Computed values

formula & symmetry & system & method & remark & result \\
\hline
Ba6SnNb4O18 & R-3m & tungsten on the niobium site, on the 6c site with fractional coordinates (0, 0, 0.45) & r2SCAN with HSE06 band edges & further charges may be stable & E_CBM - E(+/0) 0.74 eV \\
BaTi2O5 & Pnma & interstitial hydrogen atom & DD-RSH-CAM & - & E_CBM - E(+/0) 1.70 eV; E(0/−) - E_VBM 5.88 eV; E_CBM - E(0/−) 0.14 eV \\
Mg4Sb2O9 & P-3c1 & W on Sb's site & DD-RSH-CAM & further charges may be stable & E_CBM - E(+/0) 1.51 eV \\
CaMg3GeN4 & Cm & O on N's site, site 2a at 0.73 0 0.33 & r2SCAN with HSE06 band edges & further charges may be stable & E_CBM - E(+/−) 0.12 eV \\
Sr7Hf(BO3)6 & R-3 & nickel on the hafnium site & r2SCAN with HSE06 band edges & further charges may be stable & E_CBM - E(3−/4−) 0.12 eV \\
alpha-NaFeO2-type SrHfN2 & - & europium on the strontium site & r2SCAN with HSE06 band edges & - & E_CBM - E(+/0) 0.34 eV \\
HfTiO4 & P2/c & vacancy on the oxygen sublattice, Wyckoff position 4g (0.24, 0.08, 0.59) & HSE06 & further charges may be stable & E_CBM - E(+/0) 0.68 eV \\
TlCd(NO2)3 & R3 & native cadmium interstitial & HSE06 & further charges may be stable & E_CBM - E(+/0) 1.13 eV \\
Nb2O2(SO4)3 & Pna21 & carbon on the oxygen site, at (0.21, 0.47, 0.04), Wyckoff 4a & r2SCAN with HSE06 band edges & - & E_CBM - E(−/2−) 0.19 eV \\
Y3ScO6 & Ia-3 & antisite scandium on the yttrium sublattice & r2SCAN with HSE06 band edges & - & E_CBM - E(0/−) 0.28 eV \\
LaSb3O9 & Cmcm & nickel on the antimony site, frac. coords [0, 0.38, 0.59], Wyckoff symbol 8f & r2SCAN with HSE06 band edges & further charges may be stable & E_CBM - E(2−/3−) 0.16 eV \\
Ca2VO4Cl & Pbcm & promethium on the calcium site, on the 4c site with fractional coordinates (0.12, 0.25, 0) & r2SCAN with HSE06 band edges & further charges may be stable; 4f levels left out & E_CBM - E(+/0) 0.94 eV \\
C16H12K2O6 & P21/c & Cl on O's site, site 4e at 0.08 0.66 0.32 & r2SCAN+rVV10 with HSE06 band edges & - & E_CBM - E(0/−) 0.05 eV \\
BaHfN2 & P4/nmm & interstitial H & r2SCAN with HSE06 band edges & - & E_CBM - E(+/−) 0.39 eV \\
layered LiNbO2 & - & chlorine on the oxygen site & DD-RSH-CAM & further charges may be stable & E_CBM - E(0/−) 0.50 eV \\
Pb5ZrTi4O15 & Cmm2 & antisite titanium on the zirconium sublattice & DD-RSH-CAM & - & E_CBM - E(0/−) 0.30 eV \\